Computed values

Crystal; Symmetry; System; Method; Remark; Result
Zr2N; P42/mnm; neutral vacancy on the nitrogen sublattice, supercell of 24 atoms; PBE; doubtful: the average over energy may be far from the value at the Fermi level itself, and can even change the other way; density of electronic states g(E) within roughly 0.4 eV on either side of the Fermi level 0.622 states/eV per atom
C15 Mo2Zr; Fd-3m; -; r2SCAN; -; density of electronic states g(E) within roughly 0.4 eV on either side of the Fermi level 0.570 states/eV per atom
SnGeSi; P3m1; -; PBE; -; density of electronic states g(E) within roughly 0.4 eV on either side of the Fermi level 0.074 states/eV per atom
HfTiSi4; Amm2; Ga substituting for Si (site 3 of 4), 5% Ga; PBE; -; density of electronic states g(E) within roughly 0.4 eV on either side of the Fermi level 0.261 states/eV per atom
Mo3TiC2N2; P-3m1; oxygen on the carbon site, with 12.5% oxygen; PBEsol; -; density of electronic states g(E) within roughly 0.4 eV on either side of the Fermi level 0.368 states/eV per atom
ZrSnTe4; P-3m1; Bi substituting for Sn, 1 in 4; r2SCAN; -; density of electronic states g(E) within roughly 0.4 eV on either side of the Fermi level 0.367 states/eV per atom
InAg; Pm; -; LDA; -; density of electronic states g(E) within roughly 0.4 eV on either side of the Fermi level 0.322 states/eV per atom
TiMoN2; P-3m1; neutral Mo vacancy, 36-atom cell; PBEsol; -; density of electronic states g(E) within roughly 0.4 eV on either side of the Fermi level 0.428 states/eV per atom
B9GeAl2Sb12; Cm; close dopant pair; PBEsol; doubtful: the cells may differ in a second way, such as a distortion that only some of them made, so their differences needn't come from the stated change; "density of electronic states g(E) within roughly 0.4 eV on either side of the Fermi level 0.168 states/eV per atom; defect pairing energy (negative when pairing is favourable) -1.410 eV"
ordered Ta0.5Nb0.5N; Pmm2; phosphorus on the nitrogen site (next to 2 Nb and 4 Ta), 1-in-16 replacement; LDA; -; density of electronic states g(E) within roughly 0.4 eV on either side of the Fermi level 0.111 states/eV per atom
TaNbW2C4; P3m1; -; PBE; -; density of electronic states g(E) within roughly 0.4 eV on either side of the Fermi level 0.352 states/eV per atom
A15 HgTi3; -; -; PBE; -; density of electronic states g(E) within roughly 0.4 eV on either side of the Fermi level 1.111 states/eV per atom
ordered Hf0.5Ti0.5N; P4/nmm; carbon on the nitrogen site (next to 5 Hf and 1 Ti), with 12.5% carbon; r2SCAN; -; density of electronic states g(E) within roughly 0.4 eV on either side of the Fermi level 0.355 states/eV per atom
WNbS2Se2; -; arsenic on the selenium site (next to 2 Nb and 1 W) in a sheet, 8.33% As-doped, at an in-plane biaxial strain of +1.6%; PBE; -; density of electronic states g(E) within roughly 0.4 eV on either side of the Fermi level 0.465 states/eV per atom
Pt4MoNbSi6; Pm; zinc on the platinum site (site 3 of 4), 1-in-8 replacement; PBEsol; -; density of electronic states g(E) within roughly 0.4 eV on either side of the Fermi level 0.215 states/eV per atom
Hf2SiAs3; P-4m2; lead on the arsenic site (8-fold site), 1-in-12 replacement; r2SCAN; -; density of electronic states g(E) within roughly 0.4 eV on either side of the Fermi level 0.287 states/eV per atom
TiMoS3Se; P3m1; -; GFN1-xTB (tight binding); doubtful: it relaxed to a cell whose proportions differ from the given one's by over 8%; density of electronic states g(E) within roughly 0.4 eV on either side of the Fermi level 0.437 states/eV per atom
Pd; -; substitutional platinum, 1-in-27 replacement; optB88-vdW; doubtful; density of electronic states g(E) within roughly 0.4 eV on either side of the Fermi level 1.559 states/eV per atom
Ga2AlAu3Te6; Cm; -; PBEsol; -; "density of electronic states g(E) within roughly 0.4 eV on either side of the Fermi level 0.275 states/eV per atom; alloy formation enthalpy from the R3m parent compounds AuGaTe2 and AuAlTe2 -1.270 meV atom⁻¹"
WSiC2; P63mc; niobium on the tungsten site, 1-in-8 replacement; optB86b-vdW; -; density of electronic states g(E) within roughly 0.4 eV on either side of the Fermi level 0.393 states/eV per atom
Al5Cu4Ag; C2/m; neutral vacancy on the copper sublattice (12-fold site), supercell of 30 atoms; PBEsol; -; density of electronic states g(E) within roughly 0.4 eV on either side of the Fermi level 0.221 states/eV per atom
Ti2WHfO8; Cmm2; -; PBE; -; "density of electronic states g(E) within roughly 0.4 eV on either side of the Fermi level 0.379 states/eV per atom; DOS spin polarization near E_F 46.11 %; largest local magnetic moment (spin contribution) 0.408 Bohr magnetons"
Ta2ZrC3; Pmmn; -; PBE; doubtful; density of electronic states g(E) within roughly 0.4 eV on either side of the Fermi level 0.287 states/eV per atom
HfZr2TiSi4; Pm; Nb substituting for Zr (site 4 of 4), 25% Nb; PBEsol; -; density of electronic states g(E) within roughly 0.4 eV on either side of the Fermi level 0.369 states/eV per atom